First-principles data

With r2SCAN, we obtain for Ba4IrO6 (No. 167) an E_form of -2.38 eV atom⁻¹. With r2SCAN, we obtain for NdPbZn3 (No. 107) an E_form of -0.36 eV atom⁻¹.